Calculated properties

r²SCAN predicts that ZnTiZrHf (space group P4mm) has a first-neighbor distance r(Ti–Zn) of 2.74 Å, a first-neighbor distance r(Zr–Zn) of 2.95 Å and a first-neighbor distance r(Hf–Ti) of 2.98 Å. r²SCAN predicts that Ba(IO₃)₂·H₂O (space group C2/c) has an absolute value of the nuclear quadrupole coupling constant of hydrogen of 0.256 MHz, a highest ν_NQR(H) of 0.200 MHz, an electric field gradient V_zz at I of -53.8 ×10²¹ V/m², an I-site field-gradient asymmetry parameter of 0.08, an absolute value of the nuclear quadrupole coupling constant of iodine of 895 MHz and a highest ν_NQR(I) of 268 MHz.